Calculated properties

Within RPBE ΔSCF on r²SCAN+rVV10 geometries, a surface Co atom (bonded to H and 9 Co, and to O of the adsorbate; 0.1 Å above the adsorbate-free surface's top heavy atom) beside the adsorbed product of the step OMe* → H2C=O* + H* (earlier: OMe is adsorbed alone) on pristine Co(0001) (adsorption density 1.19 nm⁻²) (remark: its calibration, in a metal, may not carry over; the product may have lower forms; about the mean of a spin-split line) is found to have a BE(Co 2p3/2) relative to the Fermi edge with single-line experimental calibration of 778.14 eV.